Simulation summary

Q: What does r²SCAN give for tetragonal Rh-Ti-Al compound Rh2TiAl in P4/mmm, #123?
A: The volume is 14 Å³ per atom.

Task: estimate the r²SCAN+U result for orthorhombic potassium cobalt fluoride KCoF4 in Pnma, #62.
Answer: energy of formation -2.5 eV per atom

Q: What does r²SCAN give for monoclinic Al1 F4 H1 in C2/m, #12?
A: The energy of formation is -3.1 eV per atom.

Q: What does r²SCAN+U give for LuFe4Hf3O12 in P1?
A: The volume is 12 Å³ per atom.